Computed values

crystal; space group; method; remark; compression modulus [GPa]
CuFe3Sc2; P6_3/mmc, hexagonal; MACE-MPA-0 (machine-learned potential); -; 117
HfWO4; I41md; PBEsol; -; 254
As5Ga4In3P2; Cm, monoclinic; PBEsol; -; 66
Rh3Ru11; P3m1, trigonal; HSE06; -; 348
Ge3Se3SnTe; Cm, monoclinic; PET-OMat-S (machine-learned potential); -; 33
AgCu2Sn4; R-3m, rhombohedral; PET-MAD-S 1.6 (machine-learned potential); -; 71
Ag4Au5Pt; P4/mmm, tetragonal; PBEsol; -; 158
Y2Fe2In; P2/m; PET-OMat-S (machine-learned potential); -; 76
As2Mo3P; R32, rhombohedral; SevenNet-l3i5 (machine-learned potential); -; 163
As3Be2Ge2P; C2, monoclinic; GAM; -; 66
As2BeMgP2Si2; C2, monoclinic; PBEsol; -; 78
AsAu3Ba6P2; Immm, orthorhombic; r2SCAN; -; 41
RbSbTe2; R3m, rhombohedral; PBEsol; -; 28
Sc4FeCoSi2Ge2; Cm; SevenNet-0 (machine-learned potential); -; 106
Cd3PbS2Se2; Cm, monoclinic; HSE06; -; 31
CFeNa3O7Si; P2_1/m, monoclinic; PET-OMat-S+D3(BJ) (machine-learned potential); not the ground state; 75
AlOSr3; Pm-3m, cubic; HSE06; -; 42
As2La5SSc; Cm, monoclinic; r2SCAN; -; 47
Co4FeNi6Pt; Immm, orthorhombic; PET-OMat-S (machine-learned potential); -; 195
Au4NiPdSn8; C2/m, monoclinic; MACE-MPA-0 (machine-learned potential); -; 73
W4S6TeSe; Pm; r2SCAN+D3(BJ); -; 57
HfIrRuSc; Imm2, orthorhombic; PET-OMat-S (machine-learned potential); -; 180
Zr2TaGe2; P4/mbm; HSE06; -; 162
GeSiW; P3_212, trigonal; PET-OMAD-S (machine-learned potential); -; 202
Ca2ClH3; P-3m1, trigonal; r2SCAN; -; 48
PtAuSn4; P4/mmm; PBEsol; -; 91